First-principles data

Crystal, Symmetry, Functional, Surface energy σ [J m-2]
OsThB4(010) surface, Cmmm, r²SCAN+rVV10, 2.7
ZrFeI6(11-24) surface, P-31c, r²SCAN+rVV10, 0.2